Calculated properties

Crystal & Symmetry & Case & Theory & Remark & Result \\
\hline
tetragonal WIr & P4/mmm, No. 123 & (110)-oriented surface, thickness t = 11.7 Å & LDA & - & density of states within about 0.2 eV of the Fermi level 0.752 states/eV per atom \\
SnAg$_2$BeS$_4$ & I$\bar{4}$ & - & PBEsol & - & lowest optical phonon at the zone centre (negative if imaginary) 35.51 cm⁻¹ \\
H6Cu3ZnO6Cl2 & P-3m1 & Fe substituting for Cu, 1 in 6 & PBEsol+DMFT & - & largest lasting moment of a d shell in the paramagnet 3.814 μB; largest instantaneous moment of a d shell 3.837 μB \\
tetragonal MnNi$_2$ & I4$_1$/amd, No. 141 & (001)-oriented surface, thickness t = 10.8 Å & r2SCAN+rVV10 & - & surface energy 2.4 J/m² \\
tetragonal LaPd$_2$Al$_4$Si & P4/nmm, No. 129 & neutral Pd vacancy (8-fold site), supercell size: 32 atoms, reference: pure elements & PBEsol & - & defect formation energy 3.1 eV \\
tetragonal WPt$_9$In$_2$ & P4/mmm, No. 123 & neutral Pt vacancy (site 2 of 4), supercell size: 24 atoms, reference: pure elements & PBEsol & - & defect formation energy 0.8 eV \\
tetragonal Ta$_4$Ir$_4$Al$_7$Pb & I4/mmm, No. 139 & middle dopant pair & HSEsol & doubtful: it includes the strain energy of another functional's geometry & interaction energy of the pair (negative for attraction) -0.113 eV \\
FrAgSnCl5F & P1 & - & HISS & - & shear modulus (Hill average) 4.09 GPa; Young's modulus (Hill average) 10.85 GPa; highest zone-centre vibration of the computed cell 520.5 cm⁻¹; energy of mixing from FrAgSnF6 and FrAgSnCl6 in the P312 structure -11.36 meV/atom; Poisson's ratio (Hill average) 0.324; longitudinal speed of sound in a polycrystal 2.066 km/s \\